{"formula": "AgGaP2Se6", "sg": "P-31c, no. 163", "case": "ultrathin sheet, layer number N = 1", "xc": "LDA", "E_vac − E_VBM [eV]": 5.63}
{"formula": "CsCu5Se3(1 0 0) surface", "sg": "Pmma, no. 51", "case": "d_slab = 9.9 Å", "xc": "r2SCAN", "E_vac − E_VBM [eV]": 4.10}
{"formula": "AsMnO8Y2(1 0 0) surface", "sg": "I-4m2, no. 119", "case": "d_slab = 3.5 Å", "xc": "optPBE-vdW", "E_vac − E_VBM [eV]": 5.54}
{"formula": "BiSbSc2Te6", "sg": "Pm, no. 6", "case": "ultrathin sheet, 2 layers thick", "xc": "HSE06", "remark": "doubtful", "E_vac − E_VBM [eV]": 6.09}